- PbTiO₃ in Amm2: WC conduction-band effective mass 0.84 m_0
- Mg3Hg2Zn3S8 in P3m1, on the lattice of Cd3Hg2Zn3S8: HSE06 nearest-neighbor distance averaged over all atoms 2.451 Å, average of the 4 shortest interatomic distances from the Mg site 2.480 Å
- Co₂Pd₂Si in Cmmm: PET-OMat-S (machine-learned potential) G_H 48.06 GPa, E_Hill 130.7 GPa, Poisson's ratio (Voigt–Reuss–Hill average) 0.360, longitudinal sound speed in the polycrystalline material 5.034 km s⁻¹, transverse acoustic velocity v_T in polycrystalline form 2.356 km s⁻¹, θ_D from elastic constants 329.5 K
- GaIn₃P₂Sb₂ in Amm2: r²SCAN ρ_calc 5.202 g/cm3, nearest-neighbor distance averaged over all atoms 2.574 Å, cell length a 4.337 Å, b-axis lattice constant 8.614 Å, c-axis lattice parameter 12.30 Å, average of the 4 shortest interatomic distances from the In site 2.687 Å
- Mg2Cd3Se4Te in Imm2: MACE-MPA-0 (machine-learned potential) heat of formation -0.82 eV atom⁻¹
- Ir₂Pt₂Ni₃Al₇ in P4/mmm: HSE06 DOS within ~0.4 eV of E_F 0.246 states/eV per atom
- CuTi₄Al₅ in P4/mmm: LDA DOS within ~0.2 eV of E_F 0.754 states/eV per atom
- InGaSSe in Pmn2₁, +1% isotropic strain within the (001) plane: HSE06@PBE computed bandgap energy 2.21 eV
- Al₅PSb₄ in R3m, +0.5% isotropic strain within the (0001) plane: HSE06 conduction-band effective mass 0.18 m_0
- FeIr₄ in C2/m, -3% isotropic strain within the (001) plane: PET-OMat-S (machine-learned potential) elastic strain energy 54.70 meV per atom, direction-averaged in-plane stress σ_ip (positive for tension) -22.30 GPa
- Pb₆Cd₄Se₄TeS₅ in Pm, -3% uniaxial strain parallel to [100]: HSE06 average volume per atom 25.6 Å³/atom
- ZrNb3Si2 in Fmm2, -1% biaxial strain in the (010) plane: PBEsol+DMFT computed bandgap energy 0.00 eV
- Mn₂FeSi in I4/mmm: LDA heat of formation -0.36 eV atom⁻¹
- NbPt₄Se₈Te₂ in P3m1, at a pressure of 1 GPa: r2SCAN+D3(BJ) cell length a 3.731 Å, c-axis lattice parameter 27.08 Å, ρ_calc 8.956 g/cm3, nearest-neighbor distance averaged over all atoms 2.556 Å, minimum first-shell distance around Pt 2.507 Å, longest Pt bond length in the first coordination shell 2.614 Å
- Ta₈Ru in I4/mmm: r²SCAN cell length a 9.846 Å, c-axis lattice parameter 3.248 Å, ρ_calc 16.34 g/cm3, nearest-neighbor distance averaged over all atoms 2.810 Å, minimum first-shell distance around Ta 2.791 Å, longest Ta bond length in the first coordination shell 3.318 Å
- Ga2TeSe2 in P1: r²SCAN computed bandgap energy 1.57 eV
- AgHg2GaTe4 in I-42m, -0.75% biaxial strain in the (001) plane: revPBE0 computed bandgap energy 1.18 eV
- L10 PtMn: HSE06 (remark: doubtful: the run may have ended in a false, metastable or unconverged electronic or spin state) DOS within ~0.4 eV of E_F 0.256 states/eV per atom
- Ti₄IrAu in P4/mmm: vdW-DF-cx (remark: doubtful: the average over energy may be far from the value at the Fermi level itself, and can even change the other way) DOS within ~0.2 eV of E_F 0.513 states/eV per atom
- Ge₃SnS₃Te in Amm2: SCAN+rVV10 (remark: doubtful: it includes the strain energy of another functional's geometry) heat of formation -0.19 eV atom⁻¹
- C₂₂H₁₀Cl₄N₂ in P1̄, at a pressure of 2 GPa: PBEsol+D3(BJ) conduction-band effective mass 1.63 m_0
- V3W5 in Im-3m: PBEsol heat of formation -0.08 eV atom⁻¹
- TaSn₂S₆ in R3̄: r2SCAN+rVV10 cell length a 6.345 Å, c-axis lattice parameter 17.56 Å, ρ_calc 4.969 g/cm3, nearest-neighbor distance averaged over all atoms 2.497 Å, minimum first-shell distance around Ta 2.470 Å, longest Ta bond length in the first coordination shell 2.470 Å
- Fe₃B in Pnma, +1% isotropic strain within the (010) plane: r²SCAN DOS within ~0.4 eV of E_F 0.486 states/eV per atom, electron spin polarization in an energy window around E_F -40.59 %, largest atomic spin magnetic moment 2.775 μB